1. monoclinic CaScO(AsO4) (space group C2/c, no. 15), negative charge carriers (e⁻): r²SCAN+SOC Seebeck coefficient at 300 K and a carrier concentration of 1e+18 cm⁻³ -408 μV/K, Seebeck coefficient at 300 K and a carrier concentration of 1e+19 cm⁻³ -217 μV/K, Seebeck coefficient at 300 K and a carrier concentration of 1e+20 cm⁻³ -72 μV/K
2. KSr(BH4)3 (space group Pna21): r2SCAN optical permittivity ε_opt 2.47, lattice contribution to the permittivity ε_latt 4.36, optical refractive index 1.57, birefringence Δn 0.006, reflectance in the transparent region below the gap 0.050, electronic polarizability 14.5 Å³ per formula unit
3. monoclinic YPO4·2H2O (space group C2/c, no. 15), hole-type charge carriers: HSE06+SOC (remark: The holes are so heavy that they may hop rather than move in bands, which the calculation assumes) Seebeck coefficient at 600 K and a carrier concentration of 1e+18 cm⁻³ 854 μV/K, Seebeck coefficient at 600 K and a carrier concentration of 1e+19 cm⁻³ 656 μV/K, Seebeck coefficient at 600 K and a carrier concentration of 1e+20 cm⁻³ 457 μV/K, Seebeck coefficient at 600 K and a carrier concentration of 1e+21 cm⁻³ 260 μV/K
4. trigonal CaCu2S2 (space group P-3m1, no. 164): r2SCAN average static dielectric constant 12.6, average polar optical phonon (POP) energy 37 meV, ⟨ħω_ph⟩ 22 meV